Computed values

Calculations on a (110) slab of Th₂Ge (space group No. 140) with RPBE yield a H adsorption energy (RPBE) of -0.63 eV, a RPBE adsorption energy of OH of -1.95 eV and a RPBE adsorption energy difference ΔE_H − ΔE_OH of 1.33 eV.
With RPBE, we obtain for the (11-1) surface of Ca2Pd2Ga (space group C2/c) a H adsorption energy (RPBE) of -0.37 eV.
Calculations on the (0001) surface of Zr2B (space group R-3m) with RPBE yield a H adsorption energy (RPBE) of -1.053 eV.
Calculations on a (213) slab of pentaniobium trisilicide (space group No. 140) with RPBE yield a H adsorption energy (RPBE) of -1.05 eV.